Calculated properties

| crystal | symmetry | case | theory | remark | result |
|---|---|---|---|---|---|
| α-Ta$_2$C(10$\bar{1}$0) surface | P$\bar{3}$m1, No. 164 | thickness t = 13.4 Å | DFT-PBE | doubtful: it includes the strain energy of another functional's geometry | surface energy per unit area 3.74 J/m² |
| TaVSb$_2$O$_{10}$ | Cm, No. 8 | - | DFT-r2SCAN | doubtful | average electron effective mass 0.70 m0 |